Computed values

Within r²SCAN, Ti3HfC3N (space group R3m, No. 160) is found to have a cell volume per atom of 10.6 Å3/atom.
Bi4Si3S12 (space group I-43d, No. 220) was studied in r²SCAN, where its heat of formation equals -0.45 eV per atom.
An As substitutional on Se in ZnSr2Ge2OSe6 (space group P-42_1m, No. 113) was studied in r2SCAN+rVV10, against HSE06's band edges, where its position of the defect's donor level below E_CBM equals 1.04 eV, its acceptor ionization energy equals 1.67 eV, its energy separation between the deepest defect level and the nearest band edge equals 1.04 eV, its peak position of the acceptor luminescence band equals 1.25 eV and its defect capture barrier E_b (classical) equals 0.93 eV.
Interstitial H in Pd13Mg3Si2 (space group P4/mmm, No. 123) was studied in PBEsol, where its H binding energy (one added atom) equals 0.75 eV, its volume occupied by a single inserted H atom equals 2.5 Å3 and its difference in total cell magnetic moment (with minus without one interstitial H atom) equals 0.00 Bohr magnetons.
Within the study of doping limits (r2SCAN, against HSE06's band edges), MgLi4Ge2TeSe6 (space group Cc, No. 9) is found to have a p-type Fermi level limit above E_v of 0.90 eV, an n-type Fermi-level pinning position below the conduction band edge of 0.98 eV and a lower of the two doping limits, each measured into the gap from its band edge of 0.90 eV.
WZrGe4 (space group P6_422, No. 181) was studied in r²SCAN, where its net magnetic moment μ equals 0.00 μ_B/atom.
Within r²SCAN, Ca6C32F7 (space group R3) is found to have a density of 2.32 g cm⁻³, an energy relative to the most stable decomposition products of 71 meV atom⁻¹, a crystal binding energy relative to isolated atoms of 6.79 eV per atom and a DOS(E_F) of 0.19 per eV per atom.
Within HSE06, VHgAgO4 (space group Imma, No. 74) is found to have a calculated E_gap of 2.14 eV.
MnSbF9 (space group P-3, No. 147) was studied in r2SCAN+rVV10, where its density equals 4.20 g cm⁻³, its energy relative to the most stable decomposition products equals 15 meV atom⁻¹ and its crystal binding energy relative to isolated atoms equals 3.80 eV per atom.
The (001) surface of RbIr4Al3Sb (space group P4/nmm) was studied in r2SCAN+rVV10, where its work function Φ equals 1.83 eV.
Ga3Si4S3 (space group P-3m1, No. 164) was studied in optB86b-vdW, where its net magnetic moment μ equals 0.00 μ_B/atom.
Cd7(SH)S6Cl (space group P21/m) was studied in HSE06+D3, where its cell volume per atom equals 23.8 Å3/atom.